{"formula": "1L-MgAl2S4/1L-MoSTe", "xc": "r2SCAN+rVV10 with HSE06 band edges", "electron barrier from the lower sheet into the upper [eV]": 0.315}
{"formula": "1L-PdSe2/1L-In2Se3-tet", "xc": "r2SCAN+rVV10 with HSE06 band edges", "electron barrier from the lower sheet into the upper [eV]": 0.324}